Al-on-Zr substitutional defect near the amorphous ZrO₂/amorphous Al₂O₃ heterointerface, 6-coordinated site (all O) in amorphous ZrO₂, 4.7 Å away from interface 1 / HISS (remark: one site in one model; involves a charge at which the stack's own anions bond to each other; not converged with the cell's size; the same calculation in HSE06 missed its lab check) / (+1/-1) charge transition level above the a-ZrO₂ VBM 1.60 eV